r2SCAN ΔSCF on r2SCAN+rVV10 geometries run on monoclinic HfO₂(1̄11) hydroxylated to 2.3 bridged and 2.3 terminal OH groups/nm², C atom (bonded to 3 H and C) of intact adsorbed BuOH, adsorbed at an areal density of 0.76/nm² (remark: its lab check passed, but had no case like this) finished: C 1s XPS binding energy referred to the vacuum level of the surface before adsorption and calibrated to a single measured peak = 290.26 eV
PBEsol ΔSCF on r2SCAN+rVV10 geometries run on O-precovered Ru(0001) (0.25 ML, hcp sites, 2×2), C atom (bonded to O and Co, and to 3 Ru of the surface; one of 2 alike) of intact adsorbed CoCp(CO)2, adsorbed at an areal density of 0.99/nm² (remark: its lab check passed, but had no case like this) finished: Fermi-referenced C 1s XPS binding energy calibrated to a single measured peak = 285.60 eV
HSE06 ΔSCF on r2SCAN+rVV10 geometries run on gaseous isopropoxodimethylaluminium dimer ([AlMe2(OiPr)]2), C atom (bonded to H, O and 2 C; one of 2 alike), free molecule (remark: its lab check passed, but lacked some of these elements) finished: vacuum-referenced C 1s core-level binding energy calibrated against one experimental peak = 292.48 eV, C 1s CLS relative to C coordinated to 4 H in an isolated CH₄ molecule = 1.63 eV
RPBE ΔSCF on r2SCAN+rVV10 geometries run on bare Mo(110) surface, C atom (in C8H13Pt; bonded to H, 2 C and Pt, and to Mo of the surface) of the adsorbed product of the step Pt(MeCp)Me3 → Pt(MeCp)Me2* + Me*, adsorbed at an areal density of 0.89/nm² (remark: its lab check passed, but had no case like this; the product may have lower forms) finished: Fermi-referenced C 1s XPS binding energy calibrated to a single measured peak = 284.38 eV
PBEsol ΔSCF on r2SCAN+rVV10 geometries run on hydroxylated α-Al2O3(0001), with 15.3 bridging OH per nm², C atom (bonded to 3 F and C) of intact adsorbed CF3COOH, coverage 0.73 per nm² (remark: its lab check passed, but had no case like this; partly dissociated, with a bond stretched by over 18%) finished: C 1s XPS binding energy referred to the vacuum level of the surface before adsorption and calibrated to a single measured peak = 296.67 eV
RPBE ΔSCF on r2SCAN+rVV10 geometries run on clean RuAl(110), C atom (in C2H6Al; bonded to 3 H and Al) of reacted AlMe2Cl (split into C2H6Al (on Ru) and Cl (on Al and Ru)), adsorbed at an areal density of 1.00/nm² (remark: its lab check passed, but had no case like this; other products may be lower) finished: Fermi-referenced C 1s XPS binding energy calibrated to a single measured peak = 283.41 eV
HSE06 ΔSCF on r2SCAN+rVV10 geometries run on 2×1-reconstructed Si(100) slab with both atoms of every dimer singly H-terminated, C atom (in C2H6Ga; bonded to 3 H and Ga; one of 2 alike) of reacted GaMe3 (split into C2H6Ga (on Si) and CH3 (on Si)), adsorbed at an areal density of 0.85/nm² (remark: its lab check passed, but had no case like this; other products may be lower) finished: C 1s XPS binding energy referred to the vacuum level of the surface before adsorption and calibrated to a single measured peak = 288.59 eV
HSE06 ΔSCF on r2SCAN+rVV10 geometries run on amorphous SiO2 with 4.1 OH per nm², C atom (in CH3Ga; bonded to 3 H and Ga) of the adsorbed product of the step O-H* + O-GaMe2* → (O)2GaMe* + CH4 (earlier: GaMe3 binds at O-H and loses Me as CH4), coverage 0.69 per nm² (remark: its lab check passed, but had no case like this; one small patch, and a learned potential made the glass; the surface is metastable, as it has a lower form; the product may have lower forms) finished: C 1s XPS binding energy referred to the vacuum level of the surface before adsorption and calibrated to a single measured peak = 290.40 eV
PBEsol ΔSCF on r2SCAN+rVV10 geometries run on surface-hydroxylated anatase TiO₂(001) (4.7 OH_t/nm²), C atom (in C4H12N, which has no bond to the surface; bonded to 2 H and 2 C; one of 2 alike) of reacted BuNH2 (turned into C4H12N (with H from the slab, with no bond to the surface)), adsorbed at an areal density of 0.78/nm² (remark: the real surface's full reconstruction is left out; other products may be lower) finished: C 1s XPS binding energy referred to the vacuum level of the surface before adsorption and calibrated to a single measured peak = 290.60 eV
HSE06 ΔSCF on r2SCAN+rVV10 geometries run on gaseous pentakis(dimethylamido)niobium (Nb(NMe2)5), C atom (bonded to 3 H and N; one of 10 alike), free molecule (remark: its lab check passed, but lacked some of these elements) finished: vacuum-referenced C 1s core-level binding energy calibrated against one experimental peak = 290.59 eV, C 1s CLS relative to C coordinated to 4 H in an isolated CH₄ molecule = -0.25 eV
r2SCAN ΔSCF on r2SCAN+rVV10 geometries run on gaseous trimethyl(trimethylphosphine)gold (AuMe3(PMe3)), C atom (bonded to 3 H and Au; one of 3 alike), free molecule (remark: its lab check passed, but lacked some of these elements) finished: vacuum-referenced C 1s core-level binding energy calibrated against one experimental peak = 288.63 eV, C 1s CLS relative to C coordinated to 4 H in an isolated CH₄ molecule = -2.21 eV, C 1s initial-state shift vs. C bound to 4 H in CH₄(g) = -0.55 eV, core-hole screening part of the C 1s CLS relative to C coordinated to 4 H in an isolated CH₄ molecule = -1.66 eV
PBEsol ΔSCF on r2SCAN+rVV10 geometries run on bare C54-TiSi2(001), C atom (bonded to 3 H and N; one of 8 alike) of intact adsorbed Hf(NMe2)4, coverage 0.64 per nm² (remark: its lab check passed, but had no case like this; the thin slab distorts; the surface is metastable, as it has a lower form) finished: Fermi-referenced C 1s XPS binding energy calibrated to a single measured peak = 285.49 eV
r2SCAN ΔSCF on r2SCAN+rVV10 geometries run on clean TiN(100), C atom (in CO; bonded to O, and to Ti of the surface) of the adsorbed product of the step Ru(dmbd)(CO)3 → Ru(dmbd)(CO)2* + CO* (dmbd = 2,3-dimethylbutadiene), adsorbed at an areal density of 0.86/nm² (remark: its lab check passed, but had no case like this; the product may have lower forms) finished: Fermi-referenced C 1s XPS binding energy calibrated to a single measured peak = 285.85 eV
PBEsol ΔSCF on r2SCAN+rVV10 geometries run on hydroxylated m-ZrO₂(1̄11) at a bridging OH coverage of 4.5 nm⁻², C atom (bonded to H and 2 C; one of 3 alike) of intact adsorbed pyridine, adsorbed at an areal density of 0.75/nm² (remark: its lab check passed, but had no case like this) finished: C 1s XPS binding energy referred to the vacuum level of the surface before adsorption and calibrated to a single measured peak = 290.40 eV
r2SCAN ΔSCF on r2SCAN+rVV10 geometries run on bare amorphous InGaZnO4, C atom (bonded to 3 H and C; C-C 1.53 Å; 0.6 Å above the adsorbate-free surface's top heavy atom) of intact adsorbed GaEt3, coverage 0.86 per nm² (remark: its lab check passed, but had no case like this; one small patch, and a learned potential made the glass; partly dissociated, with a bond stretched by over 18%; at best metastable, as a reacted form is lower) finished: C 1s XPS binding energy referred to the vacuum level of the surface before adsorption and calibrated to a single measured peak = 290.01 eV
r2SCAN ΔSCF on r2SCAN+rVV10 geometries run on gaseous butanol (BuOH), C atom (bonded to 2 H and 2 C; C-C 1.52 Å), free molecule finished: vacuum-referenced C 1s core-level binding energy calibrated against one experimental peak = 290.39 eV, C 1s CLS relative to C coordinated to 4 H in an isolated CH₄ molecule = -0.45 eV, C 1s initial-state shift vs. C bound to 4 H in CH₄(g) = 0.27 eV, core-hole screening part of the C 1s CLS relative to C coordinated to 4 H in an isolated CH₄ molecule = -0.72 eV
HSE06 ΔSCF on r2SCAN+rVV10 geometries run on gaseous trimethoxy(phenyl)silane (SiPh(OMe)3), C atom (bonded to H and 2 C; C-C 1.39 to 1.40 Å; one of 2 alike), isolated molecule finished: vacuum-referenced C 1s core-level binding energy calibrated against one experimental peak = 290.12 eV, C 1s CLS relative to C coordinated to 4 H in an isolated CH₄ molecule = -0.72 eV
r2SCAN ΔSCF on r2SCAN+rVV10 geometries run on bare Ir(111) surface, C atom (bonded to H and 2 C, and to Ir of the surface; one of 2 alike) of intact adsorbed Pt(MeCp)Me3, adsorbed at an areal density of 0.98/nm² (remark: its lab check passed, but had no case like this) finished: Fermi-referenced C 1s XPS binding energy calibrated to a single measured peak = 283.89 eV
PBEsol ΔSCF on r2SCAN+rVV10 geometries run on β-Si3N4(0001) with 6.0 NH2 and 6.0 NH per nm², C atom (bonded to 3 H and In; one of 3 alike) of intact adsorbed InMe3, coverage 0.67 per nm² (remark: its lab check passed, but had no case like this) finished: C 1s XPS binding energy referred to the vacuum level of the surface before adsorption and calibrated to a single measured peak = 287.27 eV
r2SCAN ΔSCF on r2SCAN+rVV10 geometries run on bare W(110) surface, C atom (in CO; bonded to O, and to 4 W of the surface) of reacted tricarbonyl(1,3-cyclohexadiene)ruthenium (split into C8H8O2Ru (on W) and CO (on W)), adsorbed at an areal density of 0.88/nm² (remark: its lab check passed, but had no case like this; other products may be lower) finished: Fermi-referenced C 1s XPS binding energy calibrated to a single measured peak = 284.75 eV
RPBE ΔSCF on r2SCAN+rVV10 geometries run on gaseous tris(trimethylsilyl)antimony (Sb(SiMe3)3), C atom (bonded to 3 H and Si; one of 9 alike), free molecule (remark: its lab check passed, but lacked some of these elements) finished: vacuum-referenced C 1s core-level binding energy calibrated against one experimental peak = 289.50 eV, C 1s CLS relative to C coordinated to 4 H in an isolated CH₄ molecule = -1.34 eV
RPBE ΔSCF on r2SCAN+rVV10 geometries run on bare NiAl(110), C atom (in CF; bonded to F, and to 2 Ni and 2 Al of the surface) of reacted CF2 (split into CF (on Al and Ni) and F (on Al)), coverage 1.08 per nm² (remark: its lab check passed, but had no case like this; other products may be lower) finished: Fermi-referenced C 1s XPS binding energy calibrated to a single measured peak = 284.48 eV
RPBE ΔSCF on r2SCAN+rVV10 geometries run on gaseous (3-aminopropyl)triethoxysilane (APTES), C atom (bonded to 2 H and 2 C), free molecule finished: vacuum-referenced C 1s core-level binding energy calibrated against one experimental peak = 290.14 eV, C 1s CLS relative to C coordinated to 4 H in an isolated CH₄ molecule = -0.70 eV
RPBE ΔSCF on r2SCAN+rVV10 geometries run on bare Co(0001) surface, C atom (in CH3Ga; bonded to 3 H and Ga) of reacted GaMe3 (split into CH3Ga (on Co) and 2 × CH3 (on Co)), adsorbed at an areal density of 1.19/nm² (remark: its lab check passed, but had no case like this; other products may be lower; the hole is probably overscreened in this small cell) finished: Fermi-referenced C 1s XPS binding energy calibrated to a single measured peak = 284.01 eV
r2SCAN ΔSCF on r2SCAN+rVV10 geometries run on bare Cu(111) surface, C atom (bonded to H, 2 C and Co; one of 5 alike) of intact adsorbed CoCp(CO)2, adsorbed at an areal density of 1.14/nm² (remark: its lab check passed, but had no case like this) finished: Fermi-referenced C 1s XPS binding energy calibrated to a single measured peak = 284.45 eV
r2SCAN ΔSCF on r2SCAN+rVV10 geometries run on pristine (010) facet of Pnma NiSi (smallest lattice constant b), C atom (in C4F5; bonded to 2 C, and to Ni of the surface) of reacted hexafluorobutadiene (split into C4F5 (on Ni and Si) and F (on Si)), adsorbed at an areal density of 0.89/nm² (remark: its lab check passed, but had no case like this; the thin slab distorts; the surface is metastable, as it has a lower form; other products may be lower) finished: Fermi-referenced C 1s XPS binding energy calibrated to a single measured peak = 283.10 eV
r2SCAN ΔSCF on r2SCAN+rVV10 geometries run on gaseous 1-isopropylcyclopentadiene (iPrCpH), C atom (bonded to 2 H and 2 C), free molecule finished: vacuum-referenced C 1s core-level binding energy calibrated against one experimental peak = 290.61 eV, C 1s CLS relative to C coordinated to 4 H in an isolated CH₄ molecule = -0.23 eV, C 1s initial-state shift vs. C bound to 4 H in CH₄(g) = 0.67 eV, core-hole screening part of the C 1s CLS relative to C coordinated to 4 H in an isolated CH₄ molecule = -0.90 eV
PBEsol ΔSCF on r2SCAN+rVV10 geometries run on pristine p(2×2)-reconstructed Ge(100) with buckled dimers, C atom (in C5MoO5; bonded to O and Mo; one of 5 alike) of reacted Mo(CO)6 (split into C5MoO5 (on Ge) and CO (on Ge)), adsorbed at an areal density of 0.78/nm² (remark: its lab check passed, but had no case like this; other products may be lower; less sure, as electrons probably drifted into a level that the hole pulls down) finished: C 1s XPS binding energy referred to the vacuum level of the surface before adsorption and calibrated to a single measured peak = 291.30 eV